Calculated properties

crystal, space group, system, method, remark, E_f [eV per atom]
LaPt4AuGa2, R-3m, -, r2SCAN meta-GGA, -, -0.69
titanium aluminum gallium nitride (Ti6AlGa2N3), C2/m, C2/m order with 33% unlike pairs, r2SCAN meta-GGA, -, -1.26
BaGa2GeO6, R-3, R-3 order with 33% unlike pairs, r2SCAN meta-GGA, -, -2.20
zirconium palladium germanide (ZrPdGe4), P2/m, -, PET-OMat-S (machine-learned potential), -, -0.12
D022 VNi3, I4/mmm, -, PET-OMat-S (machine-learned potential), -, -0.24
Pd-In compound PdIn2, I4/mcm, -, r2SCAN+rVV10, doubtful: it includes the strain energy of another functional's geometry, -0.44
TaCr2Co5, Cmmm, -, DFT (PBEsol), -, 0.02
LaCuAuGe2, I-4m2, -, r2SCAN+SOC, -, -0.63
Bi8SeS5Te6, Pm, -, vdW-DF-cx, doubtful: it includes the strain energy of another functional's geometry, -0.39
Sr4Bi2S, I4/mmm, -, PBEsol+D3, doubtful: it includes the strain energy of another functional's geometry, -1.38
magnesium mercury zinc selenide (MgHg4Zn3Se8), P3m1, -, PBEsol+D3(BJ), doubtful: it includes the strain energy of another functional's geometry, -0.37
KCdCO3H, P-6m2, -, SevenNet-0+D3(BJ) (machine-learned potential), -, -1.22